Calculated properties

At the GGA-PBEsol level, a neutral Cs self-interstitial in Cs1 Cu1 Se1 (Cmcm, No. 63) (36 atoms per supercell) (remark: doubtful) shows a net spin moment of the cell of 0.238 μB and a largest spin moment on one atom of 0.006 μB.